Simulation summary

Crystal & Symmetry & System & Theory & Remark & Formation enthalpy [eV per atom] \\
\hline
InGeS$_3$ & C2/m, No. 12 & - & MS-PBEl & doubtful: it includes the strain energy of another functional's geometry & -0.32 \\
VNi$_5$ & Cmmm, No. 65 & - & r²SCAN+rVV10 & - & -0.13 \\
YAgSe$_2$ & P2$_1$2$_1$2$_1$, No. 19 & - & PET-OMat-S (machine-learned potential) & - & -1.23 \\
HfTiNiSi$_3$ & Amm2, No. 38 & - & mBEEF & doubtful: it includes the strain energy of another functional's geometry & -0.42 \\
TiCo$_2$NiSi$_2$ & Pmn2$_1$, No. 31 & - & HSE & doubtful: it includes the strain energy of another functional's geometry & -0.43 \\
LiSr4TaNb2O12 & I4/mmm & - & SCAN & doubtful: it includes the strain energy of another functional's geometry & -3.10 \\
PbBi$_2$TeSe$_3$ & P2/m, No. 10 & - & r²SCAN+rVV10 & - & -0.47 \\
LiMgSc$_8$Ag$_2$Zn$_4$ & P2/m, No. 10 & - & MACE-MPA-0 (machine-learned potential) & - & -0.24 \\
MnNiCu$_2$ & I-4m2, No. 119 & - & MS-B86bl & doubtful: it includes the strain energy of another functional's geometry & -0.07 \\
VNi$_2$Zn & P4/mmm, No. 123 & - & PET-OMat-S (machine-learned potential) & - & -0.23 \\
TiSnSe$_2$Te$_2$ & P2/m, No. 10 & 2D sheet, 1L & r²SCAN-L & doubtful: it includes the strain energy of another functional's geometry & -0.58 \\
InGaO$_3$ II & - & - & GGA-PBEsol & - & -1.75 \\